DFT results

With r²SCAN+rVV10, we obtain for a HfS$_{3}$/InSe heterobilayer an E$_{bind}$ of 14.1 meV Å⁻², an interlayer distance d of 3.43 angstrom and an interface dipole Δ of -0.0255 eV.

Calculations on a LaOCl/WSi$_{2}$N$_{4}$ heterobilayer with r²SCAN+rVV10 yield an E$_{bind}$ of 15.0 meV Å⁻², an interlayer distance d of 3.26 angstrom and an interface dipole Δ of 0.0103 eV.

Calculations on a MoTe$_{2}$/MoTeS heterobilayer with r²SCAN+rVV10 yield an E$_{bind}$ of 17.9 meV Å⁻², an interlayer distance d of 3.56 angstrom and an interface dipole Δ of -0.215 eV.

Calculations on a MoS$_{2}$/WTe$_{2}$ heterobilayer with r²SCAN+rVV10 yield an E$_{bind}$ of 17.7 meV Å⁻², an interlayer distance d of 3.63 angstrom and an interface dipole Δ of 0.115 eV.

Calculations on a Bi$_{2}$Se$_{3}$/MoS$_{2}$ heterobilayer with r²SCAN+rVV10 yield an E$_{bind}$ of 15.3 meV Å⁻², an interlayer distance d of 3.35 angstrom and an interface dipole Δ of -0.00193 eV.

Calculations on a TeO$_{2}$/GaGeTe heterobilayer with r²SCAN+rVV10 yield an E$_{bind}$ of 13.6 meV Å⁻², an interlayer distance d of 3.35 angstrom and an interface dipole Δ of -0.0255 eV.

With r²SCAN+rVV10, we obtain for a PbO/SnS$_{2}$ heterobilayer (remark: unreliable, as it has next to no gap) an E$_{bind}$ of 11.1 meV Å⁻², an interlayer distance d of 3.61 angstrom and an interface dipole Δ of -0.413 eV.

Calculations on a PtSTe/MoSeS heterobilayer with r²SCAN+rVV10 yield an E$_{bind}$ of 16.4 meV Å⁻², an interlayer distance d of 3.56 angstrom and an interface dipole Δ of -0.201 eV.

Calculations on MgAl2S4 on GeBi2Te4 with r²SCAN+rVV10 yield an E$_{bind}$ of 12.8 meV Å⁻², an interlayer distance d of 3.53 angstrom and an interface dipole Δ of -0.138 eV.

Calculations on a SrFI/MoTeSe heterobilayer with r²SCAN+rVV10 yield an E$_{bind}$ of 12.0 meV Å⁻², an interlayer distance d of 3.68 angstrom and an interface dipole Δ of -0.114 eV.

With r²SCAN+rVV10, we obtain for a BiOCl/CdPSe$_{3}$ heterobilayer an E$_{bind}$ of 11.4 meV Å⁻², an interlayer distance d of 3.45 angstrom and an interface dipole Δ of -0.0341 eV.

With r²SCAN+rVV10, we obtain for a CdI$_{2}$/Mo$_{0.75}$W$_{0.25}$Te$_{2}$ heterobilayer an E$_{bind}$ of 12.5 meV Å⁻², an interlayer distance d of 3.89 angstrom and an interface dipole Δ of -0.0528 eV.

Calculations on a SnSb$_{2}$Te$_{4}$/WS$_{2}$ heterobilayer with r²SCAN+rVV10 yield an E$_{bind}$ of 15.9 meV Å⁻², an interlayer distance d of 3.52 angstrom and an interface dipole Δ of -0.0650 eV.

Calculations on a CdCl$_{2}$/WSe$_{2}$ heterobilayer with r²SCAN+rVV10 yield an E$_{bind}$ of 12.4 meV Å⁻², an interlayer distance d of 3.43 angstrom and an interface dipole Δ of -0.0501 eV.

With r²SCAN+rVV10, we obtain for a ZrNCl/GeS heterobilayer an E$_{bind}$ of 13.8 meV Å⁻², an interlayer distance d of 3.31 angstrom and an interface dipole Δ of -0.112 eV.

Calculations on a CH/In2Se3-down heterobilayer with r²SCAN+rVV10 yield an E$_{bind}$ of 12.1 meV Å⁻², an interlayer distance d of 2.78 angstrom and an interface dipole Δ of -0.0566 eV.

Calculations on a ScOBr/GeS heterobilayer with r²SCAN+rVV10 yield an E$_{bind}$ of 11.9 meV Å⁻², an interlayer distance d of 3.43 angstrom and an interface dipole Δ of -0.137 eV.

Calculations on a BiOCl/Bi$_{2}$Te$_{3}$ heterobilayer with r²SCAN+rVV10 yield an E$_{bind}$ of 11.9 meV Å⁻², an interlayer distance d of 3.46 angstrom and an interface dipole Δ of -0.0446 eV.

With r²SCAN+rVV10, we obtain for a GaSe/phosphorene heterobilayer an E$_{bind}$ of 15.8 meV Å⁻², an interlayer distance d of 3.50 angstrom and an interface dipole Δ of -0.0962 eV.

With r²SCAN+rVV10, we obtain for a Mg(OH)$_{2}$/InSe heterobilayer an E$_{bind}$ of 11.8 meV Å⁻², an interlayer distance d of 2.49 angstrom and an interface dipole Δ of -0.137 eV.

With r²SCAN+rVV10, we obtain for a MoSTe/WSSe heterobilayer an E$_{bind}$ of 18.0 meV Å⁻², an interlayer distance d of 3.80 angstrom and an interface dipole Δ of -0.0472 eV.

Calculations on HfSeS on In2Se3-oct with r²SCAN+rVV10 yield an E$_{bind}$ of 13.2 meV Å⁻², an interlayer distance d of 3.39 angstrom and an interface dipole Δ of -0.00642 eV.

Calculations on an InOCl/PbI$_{2}$ heterobilayer with r²SCAN+rVV10 yield an E$_{bind}$ of 7.75 meV Å⁻², an interlayer distance d of 3.53 angstrom and an interface dipole Δ of 0.00764 eV.

With r²SCAN+rVV10, we obtain for a MoSi$_{2}$N$_{4}$/MoTe$_{2}$ heterobilayer an E$_{bind}$ of 18.7 meV Å⁻², an interlayer distance d of 3.63 angstrom and an interface dipole Δ of -0.144 eV.

Calculations on a PdSe$_{2}$/PtSe$_{2}$ heterobilayer with r²SCAN+rVV10 yield an E$_{bind}$ of 15.6 meV Å⁻², an interlayer distance d of 3.26 angstrom and an interface dipole Δ of -0.0348 eV.

Calculations on Mo0.5W0.5Se2 on SnS2 with r²SCAN+rVV10 yield an E$_{bind}$ of 14.8 meV Å⁻², an interlayer distance d of 3.46 angstrom and an interface dipole Δ of -0.0250 eV.

With r²SCAN+rVV10, we obtain for a GeH/antimonene heterobilayer an E$_{bind}$ of 7.67 meV Å⁻², an interlayer distance d of 2.88 angstrom and an interface dipole Δ of -0.0235 eV.

Calculations on GaGeTe on MoSi2N4 with r²SCAN+rVV10 yield an E$_{bind}$ of 16.6 meV Å⁻², an interlayer distance d of 3.61 angstrom and an interface dipole Δ of 0.0396 eV.

Calculations on a BiITe/PtSSe heterobilayer with r²SCAN+rVV10 yield an E$_{bind}$ of 13.2 meV Å⁻², an interlayer distance d of 3.59 angstrom and an interface dipole Δ of -0.0679 eV.

Calculations on GaTe on ZrNI with r²SCAN+rVV10 yield an E$_{bind}$ of 13.0 meV Å⁻², an interlayer distance d of 3.78 angstrom and an interface dipole Δ of 0.0713 eV.

With r²SCAN+rVV10, we obtain for a HfNBr/GaSe heterobilayer an E$_{bind}$ of 13.0 meV Å⁻², an interlayer distance d of 3.58 angstrom and an interface dipole Δ of -0.0488 eV.

With r²SCAN+rVV10, we obtain for a Mg(OH)$_{2}$/PtSe$_{2}$ heterobilayer an E$_{bind}$ of 13.4 meV Å⁻², an interlayer distance d of 2.37 angstrom and an interface dipole Δ of -0.311 eV.